Computed values

rev-vdW-DF2 gives HfTe2I2 (space group #2) a volume of 34.6 Å³/atom.
DFT (PBEsol) predicts that Ca2NCl (space group R-3m) (+4.5% shear strain between [1-100] and [11-20]) (remark: doubtful) has a mean electron mass of 0.56 m_e.